DFT results

1. Ca2KO10Ta3 in P4/mmm: HSE06 computed minimum direct energy gap 4.08 eV, computed band-gap energy (incl. SOC) 3.68 eV, computed Eg^dir (with SOC) 4.02 eV
2. Cr5Rh6Sb in C2/m: r2SCAN DOS at the Fermi level (SOC included) 0.73 per eV per atom
3. CePt2Si2 in P4/nmm: r2SCAN 3p orbital population per Si atom (occupied states) 2.8, occupied Si 3p band center relative to the Fermi level -4.01 eV
4. KMgAuSe2 in Cmme: r2SCAN+rVV10 a-axis hole effective mass 0.48 m0, c-axis hole mass mh,c 1.5 m0, hole effective mass along the b axis 1.8 m0
5. Ga14InMg in Amm2: r2SCAN plasma energy 7.43 eV, vF,rms 10.3 ×10⁵ m/s, ρλ 9.80 ×10⁻¹⁶ Ω m², smallest principal plasma frequency 6.26 eV, largest principal plasma frequency 8.15 eV, resistivity–mean free path product along the best axis 8.61 ×10⁻¹⁶ Ω m²
6. TaMnSi2 in Immm: r2SCAN B0 196 GPa
7. Ag2Cl6Re in R-3: r2SCAN+rVV10 single-crystal elastic constant C15 1.6 GPa
8. C30H16CuN6O2 in P-1: r2SCAN+rVV10 shifted to the HSE06 gap principal refractive index at 589 nm (37° from a) 1.16, n (λ = 589 nm, E at 42° to c) 2.07, refractive index at 589 nm in a direction 24° from the b axis 2.34